formula  symmetry  system  method  result
monoclinic Al2In2N3As  Pm  [100], [010] shear strain component = +1.12%  DFT-PBEsol  average nearest-neighbor distance 2.034 angstrom; shortest As–neighbor distance in the first coordination shell 2.342 angstrom; first-shell As bond distance (max.) 2.554 angstrom
14H-SiC  P3m1  (0001) plane strained biaxially by +3%, remaining dimensions unchanged  DFT-PBE  average nearest-neighbor distance 1.914 angstrom; shortest C–neighbor distance in the first coordination shell 1.912 angstrom; first-shell C bond distance (max.) 1.947 angstrom
monoclinic Mo2W3  C2/m  [001], [010] shear strain component = +4.5%  DFT-PBEsol  average nearest-neighbor distance 2.668 angstrom; shortest Mo–neighbor distance in the first coordination shell 2.666 angstrom; first-shell Mo bond distance (max.) 2.779 angstrom
rhombohedral SnCd2GeO6  R3  keeping the Zn2SnGeO6 lattice  DFT-PBEsol  average nearest-neighbor distance 1.919 angstrom; ⟨d⟩ from the Cd site to its 3 NNs 2.104 angstrom
tetragonal Al3In2As5  I-4m2  [100], [001] shear strain component = +0.75%  DFT-PBEsol  average nearest-neighbor distance 2.498 angstrom; shortest Al–neighbor distance in the first coordination shell 2.467 angstrom; first-shell Al bond distance (max.) 2.487 angstrom
trigonal In2GaN3  P3m1  keeping the GaSc2N3 lattice  DFT-PBE  average nearest-neighbor distance 2.022 angstrom; ⟨d⟩ from the In site to its 4 NNs 2.102 angstrom
trigonal GeSi2  P3m1  +2% strain along [0001], no Poisson relaxation  DFT-PBEsol  average nearest-neighbor distance 2.390 angstrom; shortest Ge–neighbor distance in the first coordination shell 2.399 angstrom; first-shell Ge bond distance (max.) 2.436 angstrom
monoclinic Ni4Pt3IrSi8  Pm  +1.6% strain along [100], no Poisson relaxation  DFT-PBEsol  average nearest-neighbor distance 2.336 angstrom; shortest Si–neighbor distance in the first coordination shell 2.254 angstrom; first-shell Si bond distance (max.) 2.879 angstrom